Formula; Space group; Functional; Result
orthorhombic InNiZr2Zn; Cmmm, #65; PET-OMat-S (machine-learned potential); lowest zone-centre optic mode frequency (negative when imaginary) 82.05 cm-1
trigonal AlGa2N2Sb; P3m1, #156; WC; cell volume per atom 16.0 Å^3/atom